DFT results

rev-vdW-DF2 gives the reaction Ru(Me-amd)2(CO)2* → Ru(CH3NC(CH3)NCH2)(Me-amd)(CO)2* + H* on Ru(0001) precovered with 5.7 CO per nm² (1.59 nm² cell, Me-amd: N,N'-dimethylacetamidinate) a C-H bond length in the transition state (breaking bond) of 1.54 angstrom, an imaginary frequency of the transition state (magnitude, rigid slab) of 832 cm⁻¹, a net adsorbate charge at the transition state from Bader analysis of -0.57 e and a ZPE correction to E_a,fwd of -0.14 eV.